First-principles data

Formula  Symmetry  Case  Theory  Remark  Highest zone-center phonon [cm-1]
Pd5Ag3  Cmmm  -0.8% uniaxial strain along [010]  EAM (force field)  without LO-TO splitting  202
Hf2Si  I4/mcm  +2.4% biaxial strain in the (001) plane  PET-OMAD-S (machine-learned potential)  without LO-TO splitting  344
NbAg4  I4/m  -1% biaxial strain in the (001) plane  DFT-HSE06  without LO-TO splitting  184
Ti4MoWAl6  C2/m  +1.6% uniaxial strain along [010]  DFT-PBEsol  without LO-TO splitting  366
Ag3BiS4  I-42m  -  DFT-r2SCAN  without LO-TO splitting  260
Ge4O2SBr2  C2/m  -  DFT-PBEsol  without LO-TO splitting  494
NiZnGe  P4/nmm  -  MACE-MPA-0 (machine-learned potential)  without LO-TO splitting  207
RuZn2  P4/mmm  -  vdW-DF3-opt1  without LO-TO splitting  284